Within PET-OMat-S (machine-learned potential), In$_3$Al$_4$P$_4$Bi$_3$ [R3m, #160] is found to have a formation energy of -0.18 eV/atom. TaAuZn2 [Fm-3m] was studied in SCAN+rVV10, where its formation energy equals 0.15 eV/atom. Within PET-MAD-S 1.6 (machine-learned potential), ordered K0.25Rb0.75ClF [Amm2] is found to have a formation energy of -2.02 eV/atom. Within r2SCAN meta-GGA, Ta$_2$Ru [I4/mmm, #139] is found to have a formation energy of -0.33 eV/atom. Ga$_2$TeSH$_2$ [P1, #1] was studied in rVV10, where its formation energy equals -0.33 eV/atom. Within HSE06 hybrid DFT, K2InH5 [P4/mmm] is found to have a formation energy of -0.06 eV/atom. MgLaCd$_2$ [Fm-3m, #225] was studied in r2SCAN+SOC, where its formation energy equals -0.38 eV/atom. Sr$_8$BaLaZn$_2$ [I4/mmm, #139] was studied in vdW-DF2, where its formation energy equals -0.08 eV/atom.